Calculated properties

Calculations on Ag2CdGeTe2Se2 (#5) (+1.5% biaxial strain parallel to (100), zero out-of-plane strain) with evGW0@r²SCAN yield a computed energy gap of 0.47 eV.

Calculations on Rh2IrAl3 intermetallic (#123) with vdW-DF3-opt1 yield a DOS within ~0.2 eV of EF of 0.297 states/eV per atom.